Simulation summary

We ran r2SCAN+rVV10 on trigonal Mg₂RaSb₂ in No. 164 and found that its average electron effective mass is 0.35 m_e. When orthorhombic magnesium dititanate (MgTi₂O₅) in No. 36 is calculated with r2SCAN, the average electron effective mass is 2.30 m_e. When monoclinic BH₆KN₂ in No. 4 is calculated with r2SCAN+rVV10, the average electron effective mass is 1.30 m_e. When GdYScSbO7 in Imma is calculated with r2SCAN, the average electron effective mass is 0.61 m_e. When cubic CeF₆Fr₂Tl in No. 225 is calculated with r2SCAN+U, the average electron effective mass is 3.10 m_e. We ran r2SCAN on orthorhombic C₂KNdO₆ in No. 31 and found that its average electron effective mass is 2.10 m_e. When InGeSbO6 in P42nm is calculated with r2SCAN, the average electron effective mass is 0.23 m_e. When Ac3FeGa2O9 in P-3m1 is calculated with r2SCAN+U, the average electron effective mass is 5.40 m_e. We ran r2SCAN on trigonal O₂SeSr₂TeZn₂ in No. 156 and found that its average electron effective mass is 0.24 m_e. When monoclinic Bi₂Na₃PuTe₆ in No. 12 is calculated with r2SCAN+rVV10, the average electron effective mass is 14.00 m_e. When Na2GaPuBr6 in R3 is calculated with r2SCAN+rVV10, the average electron effective mass is 37.00 m_e. When monoclinic ErNa₃Nd₂Te₆ in No. 12 is calculated with r2SCAN+rVV10, the average electron effective mass is 0.45 m_e. When monoclinic F₆KNpRb₂ in No. 14 is calculated with r2SCAN, the average electron effective mass is 0.54 m_e. We ran r2SCAN+U on monoclinic Ce₂Cl₆K in No. 15 and found that its average electron effective mass is 31.00 m_e. We ran r2SCAN on rhombohedral MnS₆Sc₂Zr in No. 146 and found that its average electron effective mass is 2.00 m_e. We ran r2SCAN on SrLaCuGaO5 in Cc and found that its average electron effective mass is 1.30 m_e. We ran r2SCAN+U on monoclinic Mn₂O₇Ta₂ in No. 12 and found that its average electron effective mass is 2.90 m_e. When MgMnO(AsO4) in P212121 is calculated with r2SCAN+U, the average electron effective mass is 1.20 m_e. We ran r2SCAN+rVV10 on rhombohedral diantimony triselenide (Sb₂Se₃) in No. 167 and found that its average electron effective mass is 0.18 m_e. Measurements on Sb2Se3 (Pnma) find an electron mass of 2.2 m_e. We ran r2SCAN on monoclinic CaF₄Na in No. 12 and found that its average electron effective mass is 3.20 m_e. We ran r2SCAN+U on Li3BiMnO6 in C2 and found that its average electron effective mass is 1.40 m_e. We ran r2SCAN+rVV10 on monoclinic Br₆Cs₂SbTl in No. 14 and found that its average electron effective mass is 0.48 m_e. We ran r2SCAN on monoclinic Cd₂CuGaS₄ in No. 8 and found that its average electron effective mass is 0.16 m_e. We ran r2SCAN+U on monoclinic IrNiO₆Zn₂ in No. 14 and found that its average electron effective mass is 3.60 m_e.